First-principles data

Calculations on cyclo[CH$_2$CH$_2$CH$_2$CH$_2$CH$_2$] adsorbate on the Al-terminated (100) surface of NiAl with r2SCAN+rVV10//rev-vdW-DF2 (remark: the same calculation in rev-vdW-DF2 missed its lab check) yield an adsorption energy (negative values indicate binding) of -0.39 eV and a formation energy (reference species: CH$_4$(g), H$_2$(g)) of 3.54 eV.

With ωB97M-V//r2SCAN+rVV10, we obtain for SiHMe3 adsorbed on fluorinated wurtzite ZnO(10-10), with 11.9 F per nm² (coverage 0.75 per nm², intact) (remark: not checked against measurements; the surface is metastable, as it has a lower form) an E$_{ads}$ (negative for stable adsorption) of -0.64 eV.

With rev-vdW-DF2, we obtain for Si2Cl6 adsorbed on Si-terminated PtSi(011) (axes b < a < c) precovered with 3.8 CH2CHCH2 per nm² (1.58 nm² cell) (remark: this method missed its lab check on clean surfaces) an adsorption energy (negative values indicate binding) of -0.61 eV and a weakening of adsorption relative to the clean surface (positive if weaker) of -0.10 eV.

Calculations on Hf(NMe2)4 adsorbed on fluorinated anatase TiO2(101), with 5.2 terminal F and 5.2 bridging F per nm² (coverage 0.86 per nm², intact) with rev-vdW-DF2//r2SCAN+rVV10 (remark: not checked against measurements; its spin isn't that in which it was relaxed; the gap nearly closes, so it's sensitive to the cell and method; at best metastable, as a reacted form is lower in r2SCAN+rVV10) yield an E$_{ads}$ (negative for stable adsorption) of -1.74 eV.